Q: What does HSE06 give for the B–C complex (B<sub>C</sub>–C<sub>i</sub>) in 4H-SiC (remark: B_C–C_i(+3) has rearranged away from the named sites)?
A: The E<sub>b</sub> (energy cost of separating the pair) for p-type limit, E<sub>F</sub> = E<sub>v</sub> is 5.29 eV.

Task: estimate the r2SCAN result for a self-trapped electron polaron in Bi<sub>12</sub>SnO<sub>20</sub> in No. 197 (remark: no self-trapped carrier was found).
Answer: E<sub>ST</sub> 0.00 eV